Simulation summary

formula	system	theory	remark	result
hydroxylated m-HfO₂(001) (7.6 bridging OH nm⁻²)	etch step *Hf + *OH + HCl(g) + H2O(g) → *Hf-Cl + H2O(g) + H2O(g) (HCl turning OH into H2O, with H2O as the proton's relay), 1.06 nm² surface cell	ωB97M-V//r²SCAN+rVV10	not checked against measurements; a better way to the gas may need less	total desorption energy of both gaseous products 2.01 eV
amorphous InGaZnO_x (In/Ga/Zn molar ratio 2/2/1)	11 non-hydroxyl O atoms (those within 4 Å of the defect) at interstitial H (charge -1; as a hydroxyl; nearest metals Ga at 2.7 Å, In at 2.7 Å, In at 2.8 Å, In at 2.9 Å and In at 3.1 Å)	DFT-r2SCAN	not checked against measurements; a learned potential made the glass; metals trap two of the electrons, and in HSE06 such forms are almost never as stable as charge +1; without the cell's charged background, about 0.2 eV higher per unit of positive charge	average initial-state O 1s core-level binding energy shift relative to the same atoms in the defect-free structure 0.06 eV
hydroxylated m-ZrO₂(1̄11) with 4.5 bridging OH groups per nm²	reaction O-H* + (O)2Zr(NMe2)2* → (O)3Zr(NMe2)* + HNMe2 (later ligand exchange; following O-H* + Zr(NMe2)4 → O-Zr(NMe2)3* + HNMe2 and then O-H* + O-Zr(NMe2)3* → (O)2Zr(NMe2)2* + HNMe2; the grafted Zr is bonded to four O of the surface), 1.33 nm² surface cell	transition-state theory on rev-vdW-DF2//r²SCAN+rVV10	r2SCAN+rVV10 missed its lab check on barriers; may be largely strain; the products lie above the transition state	decadic logarithm of the kinetic constant in 1/s for an intermediate crossing the barrier at 100 °C 4.8; decadic logarithm of the kinetic constant in 1/s for an intermediate crossing the barrier at 200 °C 6.4; decadic logarithm of the kinetic constant in 1/s for an intermediate crossing the barrier at 300 °C 7.4; decadic logarithm of the kinetic constant in 1/s for an intermediate crossing the barrier at 400 °C 8.2
HCl_ads + O_ads -> OH_ads + Cl_ads on TaSi₂(101̄2) (Si-terminated)	-	rev-vdW-DF2	the surface itself rearranges	Cl-H separation at the saddle point for the dissociating bond 1.65 Å; d_TS(H-O), forming bond 1.16 Å; magnitude of the imaginary vibrational wavenumber at the saddle point, slab kept rigid 115 cm-1; q_Bader(ads) at the TS -1.44 e; ZPE correction to the forward barrier 0.00 eV
isolated neutral Be–Hg diatomic system	spin-polarized (unrestricted), lowest state found	scalar-relativistic ωB97M-V	unlike r2SCAN's	number of unpaired electrons (n_α − n_β) at r = 0.9 Å 0.00; number of unpaired electrons (n_α − n_β) at r = 1 Å 0.00; number of unpaired electrons (n_α − n_β) at r = 1.1 Å 0.00; number of unpaired electrons (n_α − n_β) at r = 1.2 Å 0.00; number of unpaired electrons (n_α − n_β) at r = 1.3 Å 0.00; number of unpaired electrons (n_α − n_β) at r = 1.4 Å 0.00
atomic F overlayer on the Al-terminated γ-TiAl(110) surface	surface cell area 1.37 nm²	rev-vdW-DF2	not checked against measurements; the surface itself rearranges; lies above a mixture of thinner and denser layers in rev-vdW-DF2	average formation energy per adsorbate at a coverage of 6.6 nm⁻², relative to gas-phase F₂ -4.40 eV; average formation energy per adsorbate at a coverage of 8.8 nm⁻², relative to gas-phase F₂ -4.37 eV; average formation energy per adsorbate at a coverage of 13.1 nm⁻², relative to gas-phase F₂ -4.42 eV; average formation energy per adsorbate at a coverage of 15.3 nm⁻², relative to gas-phase F₂ -4.42 eV; average formation energy per adsorbate at a coverage of 17.5 nm⁻², relative to gas-phase F₂ -4.42 eV
Al vacancy on Al/Cu-terminated D513 Cu2Al3(11-20)	unreconstructed surface	DFT-PBEsol	the same calculation in r2SCAN missed its lab check on pure metals' adatoms; this ideal face wouldn't be stable in equilibrium	E_m∥, migration barrier in the [001] direction 0.86 eV; Arrhenius activation energy for diffusion (formation + migration) in direction [001], stoichiometric material at 300 °C 1.71 eV; migration barrier across [001] 0.90 eV; E_a of diffusion ⊥ [001], formation energy included, stoichiometric crystal at 300 °C 1.75 eV
gaseous Nb(NtBu)Cl2⁺	cation of: (tert-butylimido)dichloroniobium	ωB97M-V//ωB97X-D3(BJ)	-	ground state multiplicity M 1
interstitial O in a non-crystalline In-Ga-Zn mixed oxide (In:Ga:Zn = 2:3:1 by moles of metal)	at a site where it rests at charge 0 as a peroxide ion, with O bonded to Ga at 1.95 Å, In at 2.11 Å, and O bonded to Ga at 2.09 Å, In at 2.17 Å, In at 2.27 Å	DD-PBE0	a learned potential made the glass; not checked against measurements, and a related check on crystals missed; one site in one model	transition level ε(2-/0) measured down from the CBM 1.61 eV; transition level ε(2-/0) measured from the VBM 2.14 eV
gaseous CH3CH2CH3	at 10 Pa with 100 Pa N₂ as the bath gas	unimolecular rate theory on r²SCAN-D4//PBE0-D3(BJ)	the same calculation in ωB97M-V missed its lab check on main-group rates	log10 of an upper bound on the summed rates of all one-step unimolecular decomposition channels in s⁻¹ at 100 °C -27.3; log10 of an upper bound on the summed rates of all one-step unimolecular decomposition channels in s⁻¹ at 200 °C -17.5; log10 of an upper bound on the summed rates of all one-step unimolecular decomposition channels in s⁻¹ at 300 °C -11.2; log10 of an upper bound on the summed rates of all one-step unimolecular decomposition channels in s⁻¹ at 400 °C -6.9; temperature giving an upper bound of 0.01 s⁻¹ on the total first-order rate constant for one-step unimolecular decomposition 585 °C
the gas-phase dissociative electron attachment e⁻ + Si(CH2Ph)Cl3 → SiCl3⁻ + CH2Ph	-	r²SCAN-D4//ωB97X-D3(BJ)	not checked against measurements	thermodynamic threshold (T = 0 K) 0.40 eV
initially bare Al(111), after adsorbing 14.5 F per nm²	reaction HF(g) → F(surface) + 1/2 H2(g), 0.83 nm² cell	RPBE//r²SCAN+rVV10	r2SCAN+rVV10 missed its lab check; a rebuilt layer, which a real surface needn't reach	ΔE_r averaged over coverage from 0 to this value -1.45 eV
the gas-phase reaction Ru(C2H5)Cp(CO)2 → RuHCp(CO)2 + C2H4	-	transition-state theory on CCSD(T)//PBE0-D3(BJ) with Lindemann falloff	the same calculation in ωB97M-V missed its lab check on main-group rates; a bond opens before this saddle, over an unknown barrier	log₁₀ k_ub (s⁻¹), upper bound at T = 300 °C and p(N₂) = 100 Pa -4.9
elementary step AlH₃Cl* + * → AlH₂Cl* + H* on Al₃Ta(110) with Al termination	-	harmonic transition-state theory on r²SCAN+rVV10//rev-vdW-DF2	the same calculation in rev-vdW-DF2 missed its lab check on barriers	log10 k_f(200 °C) in s⁻¹ 11.2; log10 k_f(300 °C) in s⁻¹ 11.6; log10 k_f(400 °C) in s⁻¹ 11.9; log10 of the reverse reaction rate per site in s⁻¹ at unit coverages and 300 °C 12.0
a shorted capacitor of polar (Pca21) Hf0.5Zr0.5O2 (001) between Ta-ended TaN(111) electrodes	8 cation planes thick, ordered alloy, rock-salt TaN strained to fit the film, abrupt single-domain model, polarization counted from cubic fluorite, at the interface that the polarization points away from	r²SCAN+rVV10	not checked against measurements; an electrode reconstructed	area-normalised count of contacts from film zirconium to electrode tantalum 13.9 per nm²; length of the shortest contact between zirconium in the film and tantalum in the electrode 2.99 Å; interatomic distance averaged over Zr(film)···Ta(electrode) contacts 3.49 Å
gas-phase EI fragmentation pathway IrFCl + e⁻ → IrCl + F⁺ + 2e⁻	-	r²SCAN-D4//ωB97X-D3(BJ)	not checked against measurements	thermodynamic threshold (T = 0 K) 22.40 eV